r²SCAN gives HfMn2Pt9 (space group P4/mmm, no. 123) an energy of formation of -0.73 eV per atom.

HSE06 gives the (100) surface of CaAu2Si2 (space group I4/mmm) (12.9 Å film) (remark: doubtful: it includes the strain energy of another functional's geometry) a surface energy of 0.99 J/m².

PBEsol gives CaFeIrP2 (space group I-4m2, no. 119) an elastic constant C33 of 170.5 GPa, an elastic constant C44 of 93.00 GPa, a Poisson's ratio (Hill average) of 0.218, a longitudinal speed of sound in a polycrystal of 5.777 km/s, a transverse speed of sound in a polycrystal of 3.468 km/s and an elastic Debye temperature of 466.1 K.

PBEsol+DMFT gives Zr-site Nb in ZrCrNi4 (space group F-43m, no. 216) (1/4 substitution) (remark: not the ground state) a largest lasting moment of a d shell in the paramagnet of 4.029 μB and a largest instantaneous moment of a d shell of 4.165 μB.

EAM (force field) predicts that Co5Pt3Ni6 (space group P3m1, no. 156) has a bulk modulus of 184 GPa.

r²SCAN gives a neutral V vacancy (next to 8 Pd and 4 V) in V3Pd5 (space group Cmmm) (32-atom cell) (remark: doubtful: the cells may be in different spin or electronic states, so their differences needn't come from the stated change) a density of states within about 0.4 eV of the Fermi level of 0.946 states/eV per atom and a net spin moment of the cell of 18.8 μB.

PBEsol gives a neutral Cu vacancy in NbPtCu4 (space group F-43m, no. 216) (24 atoms per supercell) (remark: doubtful: the average over energy may be far from the value at the Fermi level itself, and can even change the other way) a density of states within about 0.4 eV of the Fermi level of 0.465 states/eV per atom.

PBEsol gives BaCaZn (space group P4/nmm, no. 129) a lowest optical phonon at the zone centre (negative if imaginary) of 33.19 cm⁻¹.

HSE12s predicts that a neutral Mo vacancy (next to 1 Mo and 7 Ta) in Ta13Mo3 (space group Amm2, no. 38) (32 atoms per supercell) has a density of states within about 0.4 eV of the Fermi level of 0.964 states/eV per atom.

HSEsol gives CaNiPN (space group P4/nmm, no. 129) a calculated band gap of 0.00 eV.

r²SCAN predicts that SrCaGaSi (space group Amm2) has a density of states within about 0.4 eV of the Fermi level of 0.354 states/eV per atom.

PBEsol predicts that the (110) surface of Cs4TlCl5 (space group I4, no. 79) (film 7.6 angstroms in thickness) has an electron affinity of 0.94 eV.